Calculated properties

Crystal & Symmetry & Functional & Cell volume per atom [Å^3/atom] \\
\hline
ScIrNiIn & No. 216 & TPSS & 16 \\
Ti$_4$In$_3$ & No. 191 & SCAN+rVV10 & 19 \\